DFT results

Within DFT-HSE06, the Ga_Si-Fe_i associate in diamond cubic Si (charge 0, spin 3/2, about C3v symmetry, nucleus: Si with 4 Si at 2.34 to 2.39 Å and 1 Fe at 2.45 Å, 2.45 Å from the atom with the most spin, mean of 3 alike) (remark: the isotropic part lacks core polarization) is found to have a ²⁹Si isotropic hyperfine coupling constant of -2.19 MHz and a b(²⁹Si) (A∥ = a + 2b) of 0.99 MHz. Within r2SCAN on HSE06 geometries, a vacancy of C next to a vacancy of Si in 3C-SiC (F-43m) (3C polytype, charge +1, spin 3/2, about C3v symmetry, nucleus: Si with 4 C at 1.88 to 1.89 Å, 4.61 Å from the atom with the most spin, mean of 3 alike) (remark: a state with opposed spins is lower; not HSE06's ground state; the isotropic part lacks core polarization) is found to have a ²⁹Si isotropic hyperfine coupling constant of -2.58 MHz and a b(²⁹Si) (A∥ = a + 2b) of -0.47 MHz. Within r2SCAN on HSE06 geometries, the Si_N-V_N associate in beta-N4Si3 (P6_3/m) (charge +1, spin 1/2, on the N site with 3 Si at a mean 1.73 Å and the N site with 3 Si at a mean 1.74 Å, about C1 symmetry, nucleus: Si with 2 N at 1.79 to 1.82 Å and 1 Si at 2.22 Å, 2.62 Å from the atom with the most spin) (remark: the isotropic part lacks core polarization) is found to have a ²⁹Si isotropic hyperfine coupling constant of 60.8 MHz and a b(²⁹Si) (A∥ = a + 2b) of -12.0 MHz.